Crystal, Space group, System, Functional, Work function φ [eV]
Fe2B7 (010), Pbam, 2 B termination above B, DFT-r2SCAN, 5.45